First-principles data

[r2SCAN molecular dynamics] rearranged form of bare monoclinic HfO2(001), then modified (O replaced by 2 Cl: 5.7 per nm²), recoil ejection of HfCl4 from the surface, kick along the outward normal to the group HfCl4 as a whole with ligands that it shared with its neighbours, which has 2 Hf-O and 3 Cl-Hf bonds to the surface and whose Hf lies 2.26 Å below the highest atom, 1.06 nm² cell at 0 K, one trajectory after a recoil of 6.713 eV (remark: may be off, as the trajectory didn't conserve energy well): magnetization integrated over the atomic spheres of the HfCl4 at 29.04 fs = 0.00 μB, magnetization integrated over the atomic spheres of the HfCl4 at 62.04 fs = 0.00 μB, magnetization integrated over the atomic spheres of the HfCl4 at 110.04 fs = 0.00 μB, magnetization integrated over the atomic spheres of the HfCl4 at 188.04 fs = 0.00 μB, magnetization integrated over the atomic spheres of the HfCl4 at 566.03 fs = 0.00 μB, magnetization integrated over the atomic spheres of the HfCl4 at 707.02 fs = 0.00 μB
[HSE06 on r2SCAN geometries] amorphous InGaZnO_x (In/Ga/Zn molar ratio 4/1/1), O atom (bonded to 2 In, 1 Ga and 1 Zn; 2.92 Å from the defect) at interstitial H (charge -1; as H on metal; nearest metals Ga at 1.6 Å, In at 2.8 Å, In at 3.1 Å, In at 3.3 Å and Ga at 3.3 Å) (remark: such values missed their lab check; a learned potential made the glass; usually not the lowest form at this charge): ¹⁷O quadrupole coupling constant (C_Q) = 3.48 MHz
[DFT-HSE06] near-interface N_O in an a-Al2O3/a-InGaZnO4 stack, 5.2 Å deep in the a-Al2O3 layer measured from interface 2, bonded to 3 Al (remark: one site in one model; a nearby site is lower; a lower state of another sort isn't counted; includes a wider rearrangement of the stack; not converged with the cell's size; an unsure charge correction; this method missed its lab check): +4/0 CTL referenced to the VBM of amorphous Al2O3 = 1.99 eV, EC − Et (+4/0, a-Al2O3) = 3.44 eV
[optB86b-vdW on r2SCAN geometries] Zr (P63/mmc), dissolved K (remark: the same calculation in r2SCAN missed its lab check on differences between solutes): equilibrium activation enthalpy of vacancy-assisted diffusion, with its most stable site as the zero of energy = 2.52 eV
[r2SCAN+rVV10] Si(111) with a single hydrogen atom chemisorbed on each first-layer silicon atom, etch step (*Si)3SiI + I2(g) → (*Si)2SiI2 + *SiI (I2 breaking the Si-Si back bond), in-plane cell area of 1.15 nm² (remark: its k-points omit Γ, so the gap may be too wide): slab HOMO energy vs. vacuum before the reaction step = -5.22 eV, lowest unoccupied level of the slab relative to the vacuum level before reaction = -3.80 eV
[DFT-r2SCAN] C-type Y2O3, Si replacing Y adjacent to F replacing O (SiY–FO), charge -1, C1 symmetry, atom: the defect's F, with 3 Y and 1 O as neighbours: largest wavenumber from the one-atom partial Hessian (rest of the lattice frozen) = 474 cm-1, Einstein-oscillator wavenumber ν̃_E for one atom vibrating along its second-stiffest axis in an otherwise rigid lattice = 255 cm-1, lowest principal Einstein frequency of the atom with the rest of the lattice held fixed = 199 cm-1
[PBEsol on r2SCAN+rVV10 geometries] a free-standing (110) film of 6 cation layers cut from rutile (P42/mnm) TiO2, 2×1 cell, bare, doped with 1 Ba for Ti and 1 O vacancy per 38 Å² cell, dopants in the middle layers (remark: not checked against measurements): solution energy (taking up rock-salt BaO and giving off rutile TiO2) = 0.797 eV per Ba, magnitude of the dopant-induced change in the vacuum potential step across the slab = 0.60 eV
[r2SCAN on r2SCAN+rVV10 geometries] bare β-Ga2O3(010), surface O atom (bonded to 2 Ga, and to Ti of the adsorbate; 0.1 Å above the adsorbate-free surface's top heavy atom) beside the adsorbed product of the step TiCl4 → TiCl3* + Cl*, coverage 0.73 per nm² (remark: the surface is metastable, as it has a lower form; the product may have lower forms): Bader atomic charge q(O) in the electronic ground state = -1.22 e, atoms-in-molecules (AIM) charge on O with the core vacancy present and its charge counted = -0.78 e